DFT results

1. bixbyite In2O3 (Ia-3, cubic), cobalt-on-indium substitution, charge +1, spin 1/2, on the In site with 6 O at a mean 2.18 Å, about S6 symmetry, nucleus: In with 6 O at 2.12 to 2.27 Å, 3.3 Å from the atom with the most spin, mean of 6 alike: DD-PBE0 on HSE06 geometries (remark: the isotropic part lacks core polarization) indium-115 isotropic HFC constant 24.0 MHz, axial hyperfine parameter b for indium-115 (with A∥ = a + 2b) 1.52 MHz
2. GaInO4Zn (P2/m, monoclinic), selenium-on-oxygen substitution, Ga and Zn ordered in rows, charge +3, spin 1/2, on the O site with 1 Ga and 3 In at a mean 2.15 Å, about C1 symmetry, nucleus: In with 6 O at 2.15 to 2.27 Å, 3.2 Å from the atom with the most spin: r2SCAN on HSE06 geometries (remark: this charge is never the stable one; the isotropic part lacks core polarization) indium-115 isotropic HFC constant -53.2 MHz, axial hyperfine parameter b for indium-115 (with A∥ = a + 2b) -1.67 MHz